- amorphous AlF₃, reaction AlCl2* + F* + SiCl4(g) → AlCl3* + SiFCl3(g) at a top Al atom (originally bonded to 5 F), 1.39 nm² cell: HSE06-D3(BJ)//r²SCAN+rVV10 (remark: not checked against measurements; a state may be metastable; one site of one small amorphous model) reaction energy of the ligand's uptake 0.31 eV
- a free-standing (011) film of 8 cation layers cut from polar orthorhombic (Pca21) ZrO2, polar axis c, at -3% biaxial strain, bare, faces named by its polarization as cut: r²SCAN+rVV10 (remark: not checked against measurements; the film left that phase as it relaxed, and what it became depends on the search) mean bond length in cation layer 7 (counted from the polarization's positive face) 2.134 Å, mean bond length in cation layer 8 (counted from the polarization's positive face) 2.105 Å